crystal	system	method	remark	result
(Mg, Ti)-codoped w-AlN with Mg on 16.7% and Ti on 16.7% of cation sites	(0001) film, -1% biaxial strain, one Al32Mg8Ti8N48 SQS	DFT-PBEsol	the same calculation in r2SCAN+rVV10 missed its lab check	squared thickness-mode coupling factor k_t² 9.0 %
m-ZrO2	platinum incorporated on the zirconium sublattice, charge -2, atom: O with 3 Zr at 2.04 to 2.16 Å, 3.1 Å from the defect	DFT-r2SCAN	-	ground-state q_Bader(O) -1.30 e; shift in the QTAIM atomic charge of O from its value in the defect-free crystal 0.06 e